SrNi₂As₂ in P3̄m1, #164; DFT (r2SCAN); density of states within about 0.2 eV of the Fermi energy: 0.583 states/eV per atom; orientationally averaged unscreened plasma frequency: 4.570 eV; free-carrier plasma energy in the ab plane: 5.026 eV; c-axis Drude plasma frequency: 3.485 eV; directionally averaged resistivity–mean free path product: 12.88 10⁻¹⁶ Ω m²; ρλ figure of merit for basal-plane transport: 10.72 10⁻¹⁶ Ω m²
MoP₂ in C2/m, #12, +3% (001) biaxial strain, out-of-plane dimension fixed; WC; density of states within about 0.2 eV of the Fermi energy: 0.299 states/eV per atom; E(ε) − E(0): 33.42 meV atom⁻¹; mean in-plane stress (negative in compression): 11.15 GPa
CaGeO in P4/nmm, #129, cell parameters taken from CaGeN; hybrid DFT (HSE06); density of states within about 0.2 eV of the Fermi energy: 0.221 states/eV per atom
ReRh2 in Immm; r2SCAN-L; density of states within about 0.2 eV of the Fermi energy: 0.922 states/eV per atom; Fermi-surface average of v_F: 4.435 10⁵ m/s
TaWV₂Ge₂ in P4mm, #99; DFT-PBEsol; density of states within about 0.2 eV of the Fermi energy: 0.712 states/eV per atom
Ti3N in R-3c; mBEEF; density of states within about 0.2 eV of the Fermi energy: 0.729 states/eV per atom
Gd2Ru3Pt in R-3m; DFT-PBEsol; density of states within about 0.2 eV of the Fermi energy: 0.742 states/eV per atom; spin polarization ratio near the Fermi energy: -2.74 %; Hill shear modulus: 59.39 GPa; E_VRH: 160.7 GPa; elastic constant C11: 266.0 GPa; elastic constant C12: 176.9 GPa
PdPtH₆ in R3̄, #148; WC; density of states within about 0.2 eV of the Fermi energy: 0.134 states/eV per atom
Ta₂W₃Mo₄ in P3̄m1, #164; BEEF-vdW (remark: doubtful); density of states within about 0.2 eV of the Fermi energy: 0.409 states/eV per atom
VFe₂Cu in I4̄m2, #119, cell parameters taken from VCuPd₂; DFT-PBEsol (remark: doubtful); density of states within about 0.2 eV of the Fermi energy: 0.902 states/eV per atom; Fermi-surface average of v_F: 2.343 10⁵ m/s; spin polarization ratio near the Fermi energy: -57.28 %; largest single-site spin moment (m_max): 2.320 Bohr magnetons
HfNi5 in Cmmm; r2SCAN+SOC (remark: doubtful: the average over energy may be far from the value at the Fermi level itself, and can even change the other way); density of states within about 0.2 eV of the Fermi energy: 1.003 states/eV per atom
Pd₃Mg in I4/mmm, #139; DFT (LDA); density of states within about 0.2 eV of the Fermi energy: 0.695 states/eV per atom; Fermi-surface average of v_F: 2.716 10⁵ m/s